First-principles data

LaCa2Sb2 (P-3m1, #164)
functional: r²SCAN+rVV10
free-carrier plasma frequency: 2.35 eV
root-mean-square Fermi velocity: 3.22 ×10⁵ m/s
ρ0λ product: 30.2 ×10⁻¹⁶ Ω m²
ωp,min: 1.32 eV
maximum plasma frequency: 2.72 eV
ρ0λ along the best axis: 23.0 ×10⁻¹⁶ Ω m²

AlGaIr (Pnma, #62)
functional: DFT-r2SCAN
free-carrier plasma frequency: 4.64 eV
root-mean-square Fermi velocity: 8.68 ×10⁵ m/s
ρ0λ product: 20.0 ×10⁻¹⁶ Ω m²
ωp,min: 2.85 eV
maximum plasma frequency: 6.73 eV
ρ0λ along the best axis: 9.62 ×10⁻¹⁶ Ω m²

Ru2Ca3Ge7 (Cmmm, #65)
functional: DFT-r2SCAN
free-carrier plasma frequency: 4.02 eV
root-mean-square Fermi velocity: 5.55 ×10⁵ m/s
ρ0λ product: 17.7 ×10⁻¹⁶ Ω m²
ωp,min: 2.38 eV
maximum plasma frequency: 4.80 eV
ρ0λ along the best axis: 12.2 ×10⁻¹⁶ Ω m²

Sc6SbAs2Se3 (C2/m)
functional: DFT-r2SCAN
free-carrier plasma frequency: 3.59 eV
root-mean-square Fermi velocity: 5.01 ×10⁵ m/s
ρ0λ product: 20.1 ×10⁻¹⁶ Ω m²
ωp,min: 2.97 eV
maximum plasma frequency: 3.97 eV
ρ0λ along the best axis: 16.5 ×10⁻¹⁶ Ω m²

Ir3Rh3Sc2 (Pmmm, #47)
functional: DFT-r2SCAN
free-carrier plasma frequency: 5.30 eV
root-mean-square Fermi velocity: 4.02 ×10⁵ m/s
ρ0λ product: 8.07 ×10⁻¹⁶ Ω m²
ωp,min: 5.07 eV
maximum plasma frequency: 5.52 eV
ρ0λ along the best axis: 7.49 ×10⁻¹⁶ Ω m²

Pt4PdRh4 (I4/mmm, #139)
functional: DFT-r2SCAN
free-carrier plasma frequency: 6.08 eV
root-mean-square Fermi velocity: 4.03 ×10⁵ m/s
ρ0λ product: 6.48 ×10⁻¹⁶ Ω m²
ωp,min: 5.96 eV
maximum plasma frequency: 6.31 eV
ρ0λ along the best axis: 6.03 ×10⁻¹⁶ Ω m²

LaYSc2Se4 (P2/m)
functional: DFT-r2SCAN
free-carrier plasma frequency: 5.07 eV
root-mean-square Fermi velocity: 6.21 ×10⁵ m/s
ρ0λ product: 12.6 ×10⁻¹⁶ Ω m²
ωp,min: 4.94 eV
maximum plasma frequency: 5.22 eV
ρ0λ along the best axis: 12.0 ×10⁻¹⁶ Ω m²

V4GaAl4 (I4/mmm)
functional: DFT-r2SCAN
free-carrier plasma frequency: 2.91 eV
root-mean-square Fermi velocity: 3.68 ×10⁵ m/s
ρ0λ product: 22.9 ×10⁻¹⁶ Ω m²
ωp,min: 2.52 eV
maximum plasma frequency: 3.57 eV
ρ0λ along the best axis: 15.5 ×10⁻¹⁶ Ω m²

Rh2NiNb (P4/mmm, #123)
functional: DFT-r2SCAN
free-carrier plasma frequency: 4.43 eV
root-mean-square Fermi velocity: 5.14 ×10⁵ m/s
ρ0λ product: 14.3 ×10⁻¹⁶ Ω m²
ωp,min: 4.00 eV
maximum plasma frequency: 4.62 eV
ρ0λ along the best axis: 13.1 ×10⁻¹⁶ Ω m²

CuPd3La4 (Pmm2, #25)
functional: DFT-r2SCAN
free-carrier plasma frequency: 4.15 eV
root-mean-square Fermi velocity: 4.49 ×10⁵ m/s
ρ0λ product: 13.3 ×10⁻¹⁶ Ω m²
ωp,min: 3.48 eV
maximum plasma frequency: 4.85 eV
ρ0λ along the best axis: 9.62 ×10⁻¹⁶ Ω m²

Pd2MnTi (I4/mmm, #139)
functional: DFT-r2SCAN
free-carrier plasma frequency: 1.97 eV
root-mean-square Fermi velocity: 2.51 ×10⁵ m/s
ρ0λ product: 34.8 ×10⁻¹⁶ Ω m²
ωp,min: 1.79 eV
maximum plasma frequency: 2.05 eV
ρ0λ along the best axis: 32.8 ×10⁻¹⁶ Ω m²

Pt2MoGeSi2 (Pmc21, #26)
functional: DFT-r2SCAN
free-carrier plasma frequency: 3.50 eV
root-mean-square Fermi velocity: 6.05 ×10⁵ m/s
ρ0λ product: 25.3 ×10⁻¹⁶ Ω m²
ωp,min: 2.51 eV
maximum plasma frequency: 3.99 eV
ρ0λ along the best axis: 20.6 ×10⁻¹⁶ Ω m²